Calculated properties

4H-SiC (space group P6$_{3}$mc, #186), C$_{\mathrm{Si}}$-C$_{\mathrm{Si}}$, 4H polytype, charge +1, spin 1/2, on the quasi-cubic site of Si and the quasi-cubic site of Si, about C1 symmetry, nucleus: C with 4 C at 1.56 to 1.67 Å, part of the defect, 1.56 Å from the atom with the most spin / DD-PBE0 on HSE06 geometries / ¹³C Fermi contact term a: -21.9 MHz / ¹³C anisotropic hyperfine parameter b (A∥ = a + 2b): 0.69 MHz / spin-up minus spin-down electron count in the atom's Voronoi cell: -0.006 electrons
C (space group Fd-3m), Be on C's site next to N on C's site, charge 0, spin 1/2, about Cs symmetry, nucleus: C with 4 C at 1.49 to 1.55 Å, 1.49 Å from the atom with the most spin / DD-PBE0 on HSE06 geometries / ¹³C Fermi contact term a: -10.7 MHz / ¹³C anisotropic hyperfine parameter b (A∥ = a + 2b): 1.86 MHz / spin-up minus spin-down electron count in the atom's Voronoi cell: 0.004 electrons